PBEsol on rescaled r²SCAN geometries predicts that S migration by the interstitial mechanism in TaN (space group P-62m) (at rest S takes a site of N and pushes that atom out) (remark: not checked against measurements; the small cell strains the interstitial, raising its energy; the small cell strains the saddle, raising its energy; a lower path may have been missed) has a migration energy Em along [001] excluding zero-point energy of 4.33 eV and a diffusion barrier along [001] with r2SCAN zero-point correction of 4.30 eV.

HSE06 on r²SCAN geometries predicts that an O atom (bonded to 2 In and 1 Ga; 2.90 Å from the defect) at an O vacancy with one H 2.7 Å away (charge -1; as H on metal; the missing O was bonded to 1 In, 1 Ga and 1 Zn; the metals nearest to the vacant site are In at 1.3 Å, Ga at 1.6 Å, Zn at 2.7 Å, In at 3.1 Å and Ga at 3.4 Å) in a-InGaZnO4 (cooling rate 270 K/ps) (remark: such values missed their lab check; a learned potential made the glass; metals trap two of the electrons, and in HSE06 such forms are almost never as stable as charge +1) has a NQCC C_Q for ¹⁷O of 4.44 MHz.

HSE06 hybrid DFT predicts that H replacing O in tetragonal HfO2 (space group P4_2/nmc) (each chemical potential set to the energy per atom of the pure element) (remark: not checked against measurements) has an E_form at the VBM (q = +1) of 0.37 eV.

r²SCAN on HSE06 geometries gives Mo replacing Al in corundum (Al2O3) (charge +2, spin 1/2, about C1 symmetry, nucleus: Al with 6 O at 1.84 to 1.96 Å, 3.32 Å from the atom with the most spin) a ²⁷Al quadrupolar coupling constant of -1.63 MHz and a ∫(ρ↑ − ρ↓) dV over the atom's Voronoi cell of 0.005 electrons.

harmonic transition-state theory on r²SCAN+rVV10//rev-vdW-DF2 gives the reaction Al(C2H5)2(Cp)* → Al(C2H5)(Cp)* + C2H5* on Al-terminated Ni2Al3(10-11) (remark: the same calculation in rev-vdW-DF2 missed its lab check on barriers; an adsorbate's ring lies on the surface, and has nearly left its metal; no saddle was found on the path) a log10 of the forward rate constant in s⁻¹ at 200 °C of 10.0, a log10 of the forward rate constant in s⁻¹ at 300 °C of 10.5, a log10 of the forward rate constant in s⁻¹ at 400 °C of 10.8 and a lg(k_rev/s⁻¹) at 300 °C, site-normalised, unit coverages of 6.0.

RPBE gives interstitial C in Co (space group P63/mmc) (ferromagnetic, most stable site, C next to 6 Co) a C LVM energy (lowest of 3 modes, fixed host) of 77 meV, an intermediate ħω of the three localized C modes in a rigid host lattice of 77 meV and a ħω_max of the three C modes (fixed host) of 79 meV.

r2SCAN meta-GGA predicts that the complex formed by S replacing O and Hf replacing Si in α-quartz SiO2 (ground-state configuration in each charge state) (remark: the supercell may bias an open shell's anisotropy; not checked against measurements) has a lowest principal value of the elastic dipole tensor for q = +1, EF = E_VBM (positive = expansive) of -1.0 eV, a middle eigenvalue of the elastic dipole tensor, charge state +1, EF at the valence band maximum (positive for lattice expansion) of 4.4 eV and an elastic dipole tensor, max. principal value (q = +1, EF at VBM, > 0 for expansion) of 14.5 eV.

rev-vdW-DF2 gives SiHCl3* → SiCl3* + H* on Ru/Si-terminated RuSi(110) (CsCl-type) with 12.3 O per nm² already adsorbed (in-plane cell area 0.97 nm²) (remark: this method missed its lab check on clean surfaces' barriers; the surface itself rearranges; the layer rearranges into a lower form than its reference; the layer has a lower arrangement that the search missed; the barrier may be too high, as the path starts above the reactants' lowest state; counts from the reactant's rearranged layer; the top may be too high, as its layer is in a higher form than the reactant's; the search may have missed a lower arrangement of the layer; may include a further rebuilding of the surface) an activation barrier relative to the adsorbed reactant of 1.68 eV.